DFT results

We ran DFT-r2SCAN on a neutral N vacancy (site 1 of 4) in MgZnSi2N4 (P21) (32-atom cell, from the pure elements) (remark: doubtful: it includes the strain energy of another functional's geometry) and found that its ΔEf is 5.77 eV.